* reaction Rh(CH2CHCHCH2)(Cp)* → Rh(cyclo[CCHCHCHCH])(CH2CHCHCH2)* + H* on Rh(100): rev-vdW-DF2 (remark: this method puts whole depositions too far uphill; an adsorbate's ring lies on the surface, and has nearly left its metal) reaction energy (each species adsorbed separately) -0.65 eV
* otherwise clean 2×1 surface of fully strained Si₀.₅Ge₀.₅(001) on Si, in-plane strain −2.0%, reaction SiH2* → SiH* + H* (decomposition of an adsorbed fragment; the group's H moves to a surface Si atom that is two bonds from its site) bridging the two atoms of one dimer (Si and Si), periodic surface cell, 2.36 nm²: HSE06-D3(BJ)//r2SCAN+rVV10 (remark: not checked against measurements; one random arrangement of the alloy; the path was followed in a higher electronic state) reaction energy 0.17 eV
* dissociation of adsorbed cyclo[C(CH₃)(SiH₃)CHCHCHCH] into adsorbed MeCp and adsorbed SiH₃ on Si-terminated HfSi(210), with axes b < c < a: r2SCAN+rVV10//rev-vdW-DF2 (remark: not checked against measurements) reaction energy (each species adsorbed separately) -0.79 eV
* reaction MoH2(cyclo[CCHCHCHCH])(Cp)* → MoH2(Cp)* + cyclo[CCHCHCHCH]* on Si-terminated hexagonal MoSi2(10-11): r2SCAN+rVV10//rev-vdW-DF2 (remark: this method puts whole depositions too far uphill) reaction energy (each species adsorbed separately) -0.82 eV
* elementary step Zn(C₂H₅)* → Zn* + C₂H₅* on the (111) surface of platinum: rev-vdW-DF2 (remark: this method puts whole depositions too far uphill) reaction energy (each species adsorbed separately) -0.35 eV
* AlH₂Cl(ads) → AlHCl(ads) + H(ads) on Al-terminated D023-ZrAl₃(110): rev-vdW-DF2 (remark: this method puts whole depositions too far uphill) reaction energy (each species adsorbed separately) 0.18 eV
* (111) surface of germanium with every outermost atom terminated by a single hydrogen atom, etch step (*Ge)SiHF2 → *GeF + SiHF(g) (SiHF leaving), supercell cross-section 1.25 nm²: r2SCAN+rVV10 (remark: this method missed its lab check on desorption) reaction energy (to the separated products) 3.69 eV
* hydroxylated m-HfO₂(1̄11) (2.3 terminal OH nm⁻², 2.3 bridging OH nm⁻²), reaction O-H* + O-Si(SiCl3)Cl2* → (O)2Si(SiCl3)Cl* + HCl (later ligand exchange; following O-H* + Si2Cl6 → O-Si(SiCl3)Cl2* + HCl; the grafted Si is bonded to one OH of the surface; SiCl3 = trichlorosilyl), slab area 1.31 nm² per cell: rev-vdW-DF2//r2SCAN+rVV10 (remark: not checked against measurements; a surface group had already gained or lost an atom, unlike in the equation; the starting fragment isn't quite the equation's) reaction energy (to the separated products) 0.84 eV
* reaction AlH(Me-amd)* → Al(Me-amd)* + H* on Ni(111), Me-amd: N,N'-dimethylacetamidinate: r2SCAN+rVV10//rev-vdW-DF2 (remark: this method puts whole depositions too far uphill) reaction energy (each species adsorbed separately) -0.57 eV
* surface step AlH(CH₃)₂(ads) → AlH(CH₃)(ads) + CH₃(ads) on Al/Ni-terminated NiAl(110) with a preadsorbed PF₃ coverage of 3.2 nm⁻², cell cross-section 0.94 nm^2: optB88-vdW//rev-vdW-DF2 (remark: this method puts whole depositions too far uphill) reaction energy (each species adsorbed separately) -0.01 eV
* non-crystalline GeSe₂, reaction Se-Se + HBr → Se-Br + H-Se of one molecule with one Se-Se bond, at one 2.36 Å bond picked as typical, with the attacked Se bonded to 1 Ge and 1 Se, and the leaving Se to 1 Se and 1 Ge at an angle of 101° to the bond: r2SCAN on r2SCAN+rVV10 geometries (remark: the same calculation in r2SCAN+rVV10 missed its lab check on reaction energies; a learned potential made the glass) reaction energy (from the free gas and the empty glass, negative if favourable) 0.64 eV
* *CH₃OH → *CH₃O + *H on Mo(321) predosed with iodine to 6.3 atoms nm⁻², cell cross-section 1.11 nm^2: rev-vdW-DF2 (remark: not checked against measurements) reaction energy (each species adsorbed separately) -1.24 eV
* hydroxylated α-cristobalite SiO₂(101) (single silanols, 4.9 OH/nm²), reaction O-AlMe(OiPr)* + NH2 → O-AlMe(OCMe2)* + NH3 (hydrogen abstraction by a radical; following O-H* + AlMe2(OiPr) → O-AlMe(OiPr)* + CH4; the grafted Al is bonded to one O and one OH of the surface), slab area 1.63 nm² per cell: HSE06-D3(BJ)//r2SCAN+rVV10 (remark: not checked against measurements; other bonds change too) reaction energy (from the separated reactants to the separated products) -0.59 eV, reaction energy (from the separated reactants to the adsorbed products, before desorption) -1.68 eV, desorption energy of the gaseous product 1.08 eV
* the reaction SiCl4* → SiCl3* + Cl* on Ni-terminated δ-Ni2Si(100) (axes b < a < c) precovered with 2.9 PF3 per nm², 1.05 nm² cell: r2SCAN+rVV10//rev-vdW-DF2 (remark: not checked against measurements) reaction energy (each species adsorbed separately) -1.42 eV
* RuAl(110) surface carrying 1.0 Cl atoms per nm² on its terrace, etch step *RuCl3 + *Cl → RuCl4(g) (the Ru is an adatom, and takes Cl from the terrace), 1.00 nm^2 surface supercell: rev-vdW-DF2//r2SCAN+rVV10 (remark: not checked against measurements; its electronic state is in doubt; r2SCAN+rVV10's magnetism here may be an artefact) reaction energy (to the adsorbed product in its lowest form found) -0.42 eV
* the reaction CH3OH* → CH3* + OH* on Al/Cu-terminated θ-CuAl2(101): rev-vdW-DF2 (remark: not checked against measurements) reaction energy (each species adsorbed separately) -1.36 eV